At the MACE-MPA-0 (machine-learned potential) level, Ba2Ti2S5O (I4/mmm) (remark: doubtful: the cell and its end members may not have kept one structure) shows an energy of mixing from BaTiO3 and BaTiS3 in the Pm-3m structure of -9.223 meV/atom.
According to rev-vdW-DF2, TiBaSO$_{2}$ (P4/mmm) (remark: doubtful: it includes the strain energy of another functional's geometry) has an energy of mixing from BaTiO3 and BaTiS3 in the Pm-3m structure of 237.6 meV/atom.